Computed values

hybrid DFT (HSE06) run on monoclinic hafnium oxide, C–La defect pair (C(O)–La(Hf)), charge 0, spin 1/2, on the O site with 4 Hf at a mean 2.20 Å, about C1 symmetry, nucleus: O with 4 Hf at 2.12 to 2.35 Å, 2.6 Å from the atom with the most spin finished: principal component of A(¹⁷O) with the smallest absolute value = -8.17 MHz, intermediate-magnitude principal value of the ¹⁷O hyperfine tensor = -8.32 MHz, largest-magnitude principal value of the ¹⁷O hyperfine tensor = -21.7 MHz, A_iso^core(¹⁷O) = 3.34 MHz